Calculated properties

We ran DFT-PBEsol on the MnFeCoNi (112̄0) surface [#156] (6.1 Å thin film) (remark: doubtful: the cells may differ in a second way, such as a distortion that only some of them made, so their differences needn't come from the stated change) and found that its surface energy is 3.13 J/m².
When the V₃Ir (1 1 0) surface [#225] (10.5 Å thin film) is calculated with MACE-MPA-0 (machine-learned potential), the surface energy is 2.55 J/m².
When the Ni₂SeTe₂ (0 0 1) surface [#2] (19.9 Å thin film) is calculated with DFT-HSE06 (remark: doubtful: it includes the strain energy of another functional's geometry), the surface energy is 0.13 J/m².
We ran DFT-r2SCAN on the (101) surface of Ti4Rh5Al [P4/mmm] (11.5 Å film) and found that its surface energy is 2.37 J/m².